Li₂TiSiO₅ (P4/nmm)
functional: r2SCAN
optical permittivity ε_opt: 3.34
frequency of the lowest-lying optical mode: -28 1/cm
highest zone-centre phonon wavenumber with the longitudinal-optical (LO) correction: 1054 1/cm

ZnBe(SeCN)₄ (I4̄)
functional: r2SCAN
optical permittivity ε_opt: 3.43
lowest optical phonon frequency at Γ: 53 1/cm
highest zone-centre phonon wavenumber with the longitudinal-optical (LO) correction: 2234 1/cm

LiPF₆ (R3̄)
functional: r2SCAN
optical permittivity ε_opt: 1.70

Ca(ClO₂)₂ (Ccce)
functional: r2SCAN
optical permittivity ε_opt: 3.06